Calculations on an In atom (with a share of the trapped electrons; neighbours O at 2.08, 2.09 and 2.18 Å; nearest metal Ga at 2.60 Å; 2.91 Å from the defect) at interstitial H (charge -1; as a hydroxyl; nearest metals Zn at 2.3 Å, In at 2.6 Å, Zn at 2.9 Å, In at 2.9 Å and Ga at 2.9 Å) in amorphous InGaZnO4 of low density (5.53 g/cm³) with HSE06 on r2SCAN geometries (remark: such values missed their lab check, which had only other elements; a learned potential made the glass; metals trap two of the electrons, and in HSE06 such forms are almost never as stable as charge +1) yield a quadrupole coupling C_Q of ¹¹⁵In of -447 MHz and a field-gradient asymmetry η of 0.35.